{"formula": "CuFe5Pt2", "sg": "Cmmm", "xc": "MACE-MPA-0 (machine-learned potential)", "lowest optical phonon at the zone centre (negative if imaginary) [cm⁻¹]": 76.61}
{"formula": "NbMo", "sg": "Cmm2", "xc": "PET-OMat-S (machine-learned potential)", "lowest optical phonon at the zone centre (negative if imaginary) [cm⁻¹]": 60.63}